First-principles data

Sn3SiO8 in P2/m by PBE -> volume 11 Å³/atom